{"compound": "gas-phase dissociative electron attachment e⁻ + 1,3-C4H6 → CH2CHCHCH + H⁻", "system": "parent molecule: 1,3-butadiene", "method": "PBE0-D3(BJ)//ωB97X-D3(BJ)", "remark": "not checked against measurements", "thermochemical reaction threshold ΔE(0 K) [eV]": 4.03}
{"compound": "monoclinic HfO2(001) with a bridging hydroxyl coverage of 7.6 OH/nm²", "system": "reaction O-H* + Sn(NMe2)4 → O-Sn(NMe2)3* + HNMe2 (first ligand exchange), 1.06 nm² cell", "method": "ωB97M-V//r²SCAN+rVV10", "remark": "not checked against measurements", "adsorption energy before reaction (negative if bound) [eV]": -2.09, "energy change on going from the separated reactants to the separated products [eV]": -1.66, "E(separated products, best site found) − E(separated reactants) [eV]": -2.35, "ΔE_rxn from the separated reactants to the adsorbed products, prior to desorption [eV]": -2.26, "desorption energy of the gaseous product [eV]": 0.59}
{"compound": "Ti(CH3)Cl2(ads) → TiCl2(ads) + CH3(ads) on C54-phase TiSi2(111) with Si termination", "method": "harmonic transition-state theory on optB88-vdW//rev-vdW-DF2", "remark": "the same calculation in rev-vdW-DF2 missed its lab check on barriers; a pose that displaces a surface atom is lower", "log10(k_f/s⁻¹) at 200 °C": 13.0, "log10(k_f/s⁻¹) at 300 °C": 13.1, "log10(k_f/s⁻¹) at 400 °C": 13.1}
{"compound": "β-Si3N4", "space_group": "P63/m", "system": "Cd on Si's site, net spin 1 μB at charge -1 and 0 μB at charge -2", "method": "r2SCAN", "remark": "such values missed their lab check", "ħΩ (charge -1, -1/-2 configuration coordinate) [meV]": 49, "reorganization energy in charge state -2, from the optimized geometry of charge state -1 [eV]": 0.72, "S_HR in charge state -2, from the geometry of charge state -1": 10, "ħΩ (charge -2, -1/-2 configuration coordinate) [meV]": 61, "full width at half maximum of the emission band at 0 K for electron capture at charge -1 [eV]": 0.58}
{"compound": "La-doped rutile TiO2 with 2 La replacing Ti and 1 O vacancy per 8 formula units", "system": "lowest arrangement found, (110) film clamped to the lattice of SnO2, space group P1, the ideal rutile cell's axes a ≤ b", "method": "r²SCAN+rVV10", "remark": "not checked against measurements; the rutile cell is probably only metastable; the rutile cell is partly reconstructed; functionals disagree on how polar it is; for one orientation of the dopants; undoped rutile TiO2 comes out much too soft; includes local shifts around the defects", "average polar displacement of Ti along a [Å]": 0.012, "mean Ti polar displacement along the b axis [Å]": 0.005, "mean Ti polar displacement along the c axis [Å]": 0.050, "ionic polarisation using formal charges [μC/cm2]": 8.9}
{"compound": "MnP-type NiSi", "space_group": "Pnma", "system": "Mn migration by the vacancy mechanism, path: the lowest for long-range travel, on Ni's site, paired with a vacancy of Ni", "method": "PBEsol", "remark": "a rival form or path lies close; not checked against measurements", "lowest eigenvalue of the saddle-point elastic dipole tensor relative to the orientation-averaged ground state (positive for lattice expansion) [eV]": 0.2, "second-largest eigenvalue of the migration dipole tensor P_sad − ⟨P_gs⟩, ground state averaged over its orientations, positive sign for dilation [eV]": 5.2, "highest principal value of the activation elastic dipole tensor (saddle point minus orientation-averaged ground state, positive for expansion) [eV]": 7.1}
{"compound": "InGaZnO4 (amorphous)", "system": "O atom (bonded to 2 In and 1 Ga; 2.68 Å from the defect) at an O vacancy holding one H (charge +1; as H on metal; the missing O was bonded to 3 In and 1 Zn; nearest metals Zn at 2.1 Å, In at 2.1 Å, In at 2.6 Å, In at 2.8 Å and Ga at 3.0 Å)", "method": "HSE06 on r²SCAN geometries", "remark": "such values missed their lab check; a learned potential made the glass; the structure isn't a minimum in HSE06", "C_Q (e²qQ/h) of ¹⁷O [MHz]": 6.57}
{"compound": "rhodium metal", "space_group": "Fm-3m", "system": "O_i–O_i defect pair, 108-site supercell, 2.23 Å apart, sharing 2 host neighbours, each O beside 4 Rh", "method": "RPBE on rescaled r²SCAN geometries", "remark": "not checked against measurements; the interaction reaches far, so further shells and periodic images may matter", "pair binding energy (positive when binding is favorable) [eV]": -0.189}
{"compound": "SiOCH, modeled as methylated amorphous SiO2 with 2.8 Si-CH3 and 1.4 OH per nm²", "system": "bis(2,4-dimethylpentadienyl)ruthenium adsorbed on a full inhibitor layer of (dimethylamino)trimethylsilane (bound by SiMe3(NMe2) + H* → SiC3H9* + C2H7N; 0.7 per nm²), 1.45 nm² cell", "method": "ωB97M-V//r²SCAN+rVV10", "remark": "not checked against measurements; one patch of a glass that a learned potential made; the slab may have a lower form", "molecular E_ads, negative for exothermic adsorption [eV]": -0.75}
{"compound": "surface reaction cyclo[CH2CHCHCHCHCH](ads) → C6H6(ads) + H(ads) on Cu(111)", "method": "RPBE//rev-vdW-DF2", "intrinsic activation energy of the surface step, from the adsorbed reactant [eV]": 0.38}
{"compound": "Nb(110) with 4.9 Cl per nm² on its terrace", "system": "etch step *NbCl2 + *Cl → NbCl3(g) (the Nb is an adatom, and takes Cl from the terrace), 1.23 nm² cell", "method": "rev-vdW-DF2//r²SCAN+rVV10", "remark": "not checked against measurements; the open-shell product is less sure; the saddle may be that of another motion", "E_a,overall (largest rise from any state to a later one, incl. desorption) [eV]": 4.96}
{"compound": "isolated system of one neutral lithium atom and one neutral gold atom", "system": "lowest electronic state found, spin-unrestricted", "method": "scalar-relativistic r²SCAN", "N↑ − N↓ at 0.4 Å separation": 0.00, "N↑ − N↓ at 0.45 Å separation": 0.00, "N↑ − N↓ at 0.5 Å separation": 0.00, "N↑ − N↓ at 0.6 Å separation": 0.00, "N↑ − N↓ at 0.7 Å separation": 0.00, "N↑ − N↓ at 0.8 Å separation": 0.00}
{"compound": "aqueous cleavage of the Si-N bond of Si(OH)3-NHSiH3 (a cluster model of silicon nitride) by H2O2 (keeping its O-O bond)", "system": "3 further explicit waters, etchant at 1 mol/L, associative path", "method": "LC-ωPBE-D3(BJ)/SMD//B3LYP-D4", "remark": "this method missed its lab check; the change with temperature is unreliable; ωB97M-V's Si-N barriers are far below those from measured etch rates", "log10(k_Eyring/s⁻¹) per bond at 80 °C with 1 mol/L etchant": -2.2}
{"compound": "amorphous indium gallium zinc oxide with an atomic ratio of In:Ga:Zn = 5:1:6", "system": "Zn atom (neighbours O at 1.89, 1.95 and 2.05 Å; H at 1.67 Å; nearest metal In at 2.91 Å; 1.67 Å from the defect) at interstitial H (charge -1; as H on metal; nearest metals Zn at 1.7 Å, Zn at 1.8 Å, In at 2.6 Å, In at 2.9 Å and Ga at 3.0 Å)", "method": "LAK on r²SCAN geometries", "remark": "such values missed their lab check; a learned potential made the glass; usually not the lowest form at this charge; the sign means little, as η is near 1", "⁶⁷Zn quadrupolar coupling constant C_Q [MHz]": 19.6, "asymmetry parameter of the nuclear quadrupole interaction": 0.94}
{"compound": "aqueous cleavage of the In-N bond of [In(OH)3-NH2]⁻ (a cluster model of InN in an alkali) by H2O2 (keeping its O-O bond)", "system": "3 further explicit waters, etchant at 1 mol/L, a path on which the metal first binds the new group", "method": "r²SCAN-D4/SMD//B3LYP-D4", "remark": "this method missed its lab check; the metal has fewer neighbors than in many solids, so may react far more easily than its film; the metal may hold too few waters; ωB97M-V's barriers on metals are below measured ones", "Gibbs energy of activation at 25 °C taken as the largest increase from the reactants or any preceding minimum [kJ mol⁻¹]": 36.2, "log10(k_Eyring/s⁻¹) per bond at 25 °C with 1 mol/L etchant": 6.5}
{"compound": "diamond-structure Ge (Fd-3m) in which Sb replaces 0.781% of the atoms (N_Sb = 3.4×10²⁰ cm⁻³)", "system": "periodic array of neutral dopants, at the undoped r2SCAN lattice, no spin-orbit coupling, conduction band edge taken at L", "method": "LAK on r²SCAN geometries", "remark": "the same calculation in HSE06 missed its lab check; the sampled k-points may miss some valleys", "absorption-edge blueshift for the pristine host with as many added electrons and a uniform compensating background [eV]": 0.256, "electron optical mass in the jellium-doped pure host at equal carrier density [mₑ]": 0.158, "unscreened ω_p of the jellium-compensated pristine host at equal electron concentration [eV]": 1.73}